{"compound": "BaGa2TiO6", "space_group": "R3m", "method": "DFT (r2SCAN)", "magnetic moment [μB/atom]": 0.0}